Formula & Symmetry & Case & Functional & Enthalpy of formation [eV atom⁻¹] & experiment \\
\hline
ZnCd2MgS4 & #82 & - & r²SCAN & -1.05 & - \\
TiLi2S2 & #164 & - & r²SCAN & -1.42 & - \\
BiF3 & Fm-3m & - & PBE & -2.15 & formation enthalpy = -904 kJ/mol (cubic) \\
SnAg2Rb2Te4 & #42 & - & HSE06 & -0.61 & - \\
AcCdInO4 & Pnma & - & r²SCAN & -2.23 & - \\
CoGdSi & #129 & - & r²SCAN & -0.67 & - \\
Al2RuRe & #129 & - & r²SCAN & -0.59 & - \\
AgGdCaS3 & #15 & - & r2SCAN+rVV10 & -1.83 & - \\
ZnAgTi2 & #139 & no spin & r²SCAN & -0.02 & - \\
TiZnGe & P63/mmc & - & r²SCAN & -0.23 & - \\
CoVRbH6 & #12 & - & r²SCAN & -0.16 & - \\
BePdF6 & P-1 & - & r2SCAN+rVV10 & -2.15 & - \\
TiFe3O6 & #1 & - & r2SCAN+U & -2.10 & - \\
AlU2C2 & #166 & - & r²SCAN & -0.27 & - \\
MgZn3TeS3 & Cm & - & r2SCAN+rVV10 & -0.97 & - \\
Mg4NaAs3 & #166 & - & r²SCAN & -0.77 & - \\